amorphous WO₃ with 4.1 × 10¹⁴ OH/cm² (model of W native oxide), reaction O-[C5H13O2Si]* + HfCl4 → O-HfCl3* + [C5H13O2Si]Cl at a full inhibitor layer of trimethoxy(propyl)silane (bound by Si(nPr)(OMe)3 + H* → SiC5H13O2* + CH4O; 2.0 per nm²), A = 1.46 nm², P = 10 Pa
functional: transition-state theory on HSE06-D3(BJ)//r2SCAN+rVV10
remark: not checked against measurements; from a constrained structure, not a true saddle; one patch of a glass that a learned potential made; the separated products may be too high; with estimated vibrations
log10 of the net rate per site in s⁻¹, ignoring competing reactions (150 °C): -19.3
log10 of the net rate per site in s⁻¹, ignoring competing reactions (250 °C): -15.8
log10 of the net rate per site in s⁻¹, ignoring competing reactions (350 °C): -13.3

model native oxide of Mo: a-MoO₃, 4.1 OH nm⁻², reaction Ru(EtCp)2 → C14H17Ru* + H* (by C-H scission, and then H2O leaves to the gas; Ru(EtCp)2 = bis(ethylcyclopentadienyl)ruthenium) at a full inhibitor layer of 3-hexyne (bound by hexyne + H* → C6H11*; 2.7 per nm²), less one molecule per cell,, A = 1.46 nm², P = 10 Pa
functional: transition-state theory on optB88-vdW//r2SCAN+rVV10
remark: not checked against measurements; from a constrained structure, not a true saddle; its electronic state is in doubt; one patch of a glass that a learned potential made; with estimated vibrations
log10 of the net rate per site in s⁻¹, ignoring competing reactions (150 °C): -6.0
log10 of the net rate per site in s⁻¹, ignoring competing reactions (250 °C): -5.1
log10 of the net rate per site in s⁻¹, ignoring competing reactions (350 °C): -4.5

amorphous SiO2 with 4.1 OH per nm², reaction CoCp(CO)2 → Co(C5H5)(CO)* + CO (CoCp(CO)2 = dicarbonyl(cyclopentadienyl)cobalt) at a full inhibitor layer of acetic acid (bound by AcOH + OH* → C2H3O2* + H2O; 3.4 per nm²), 1.45 nm² cell, gas at 10 Pa
functional: transition-state theory on rev-vdW-DF2//r2SCAN+rVV10
remark: not checked against measurements; from a constrained structure, not a true saddle; one patch of a glass that a learned potential made; the slab has a lower form; with estimated vibrations
log10 of the net rate per site in s⁻¹, ignoring competing reactions (150 °C): -23.1
log10 of the net rate per site in s⁻¹, ignoring competing reactions (250 °C): -18.7
log10 of the net rate per site in s⁻¹, ignoring competing reactions (350 °C): -15.7

clean (110) surface of tungsten, reaction MoO2(acac)2 → MoO(acac)2* + O* (MoO2(acac)2 = bis(acetylacetonato)dioxomolybdenum) at a full inhibitor layer of butanethiol (bound by BuSH → C4H9S* + ½ H2; 6.1 per nm²), less one molecule per cell,, A = 1.48 nm², P = 10 Pa
functional: transition-state theory on optB88-vdW//r2SCAN+rVV10
remark: not checked against measurements; from a constrained structure, not a true saddle; the inhibitors move aside, over an unknown barrier; the product can fall back, so it assumes a further step that takes 1 s; the reference layer relaxed to a lower form; the top may be a constrained point on the way into the layer; with estimated vibrations
log10 of the net rate per site in s⁻¹, ignoring competing reactions (150 °C): -35.2
log10 of the net rate per site in s⁻¹, ignoring competing reactions (250 °C): -32.2
log10 of the net rate per site in s⁻¹, ignoring competing reactions (350 °C): -30.1

H/4H-SiC(0001) (one H on every first-layer Si), reaction Si-H* + Ru(tmm)(CO)3 → Si-Ru(CO)3(tmm·H)* (Ru(tmm)(CO)3 = tricarbonyl(trimethylenemethane)ruthenium), A = 0.98 nm², P = 10 Pa
functional: transition-state theory on r2SCAN+rVV10
remark: this method missed its lab check on sticking probabilities; on the hexagonally stacked one of this polytype's two terraces; the product can fall back, so it assumes a further step that takes 1 s; with estimated vibrations
log10 of the net rate per site in s⁻¹, ignoring competing reactions (150 °C): -22.2
log10 of the net rate per site in s⁻¹, ignoring competing reactions (250 °C): -18.0
log10 of the net rate per site in s⁻¹, ignoring competing reactions (350 °C): -15.2
log10 of the net rate per site in s⁻¹, ignoring competing reactions (450 °C): -13.8

amorphous HfO₂ with 6.7 OH/nm², reaction O-H* + Y(MeCp)3 → O-Y(MeCp)2* + MeCpH (Y(MeCp)3 = tris(methylcyclopentadienyl)yttrium) at a full inhibitor layer of (dimethylamino)trimethylsilane (bound by SiMe3(NMe2) + H* → SiC3H9* + C2H7N; 2.5 per nm²), A = 1.19 nm², P = 10 Pa
functional: transition-state theory on r2SCAN+rVV10
remark: not checked against measurements; a surface atom is drawn up, over an unknown barrier; an unconfirmed saddle; one patch of a glass that a learned potential made; with estimated vibrations
log10 of the net rate per site in s⁻¹, ignoring competing reactions (150 °C): -22.6
log10 of the net rate per site in s⁻¹, ignoring competing reactions (250 °C): -18.9
log10 of the net rate per site in s⁻¹, ignoring competing reactions (350 °C): -16.4

bare TiN(100), reaction [C4H9S]* + Si2Cl6 → Cl* + [C4H9S]Si(SiCl3)Cl2 at a full inhibitor layer of butanethiol (bound by BuSH → C4H9S* + ½ H2; 5.6 per nm²), less one molecule per cell,, 1.78 nm² cell, gas at 10 Pa
functional: transition-state theory on optB88-vdW//r2SCAN+rVV10
remark: not checked against measurements; other bonds change too; the reference layer relaxed to a lower form; with estimated vibrations
log10 of the net rate per site in s⁻¹, ignoring competing reactions (250 °C): -16.0
log10 of the net rate per site in s⁻¹, ignoring competing reactions (400 °C): -12.8
log10 of the net rate per site in s⁻¹, ignoring competing reactions (550 °C): -10.6

Si0.5Ge0.5(100)-(2×1), with one H on each dimer atom, reaction Ge-H* + MoF6 → Ge-MoF5* + HF, 1.22 nm² cell, gas at 10 Pa
functional: transition-state theory on optB88-vdW//r2SCAN+rVV10
remark: r2SCAN+rVV10 missed its lab check on sticking probabilities; a higher saddle may lie on the way; an electron probably moves on adsorption; one random arrangement of the alloy; the path was followed in a higher electronic state; with estimated vibrations
log10 of the net rate per site in s⁻¹, ignoring competing reactions (150 °C): -9.2
log10 of the net rate per site in s⁻¹, ignoring competing reactions (250 °C): -7.5
log10 of the net rate per site in s⁻¹, ignoring competing reactions (350 °C): -6.2
log10 of the net rate per site in s⁻¹, ignoring competing reactions (450 °C): -5.3